DFT results

YSc3CNS2 [C2/m]
functional: HISS
volume: 15.5 Å³/atom

CaRhAl11 [No. 2], neutral C interstitial (C_i), 26-atom simulation cell
functional: r2SCAN meta-GGA
density of states within about 0.4 eV of the Fermi level: 0.335 states/eV per atom

RbBS2 (11-20) [No. 167], 7.9 Å thin film
functional: HSE06 hybrid DFT
mean distance to the nearest neighbour: 2.147 Å
distance between the film's outermost nuclei: 6.897 Å
shortest distance between two atoms: 1.761 Å

ZrSnO4 (001) [No. 15], 7.6 Å thin film
functional: HSE06 hybrid DFT
ionization energy: 7.42 eV

BaSrRu2O6 [No. 194]
functional: TPSS
density of states within about 0.4 eV of the Fermi level: 0.601 states/eV per atom

Co3Sn7 [No. 229]
functional: MS0
density of states within about 0.4 eV of the Fermi level: 0.425 states/eV per atom

Ta8Rh (110) [No. 139], 13.6 Å thin film
functional: HSE06 hybrid DFT
work function: 4.93 eV

Nb3SnS6 [No. 182], neutral Nb self-interstitial (Nb_i), pure-element reservoirs, 40-atom supercell
functional: DFT-LDA
remark: doubtful: it includes the strain energy of another functional's geometry
formation energy: 0.77 eV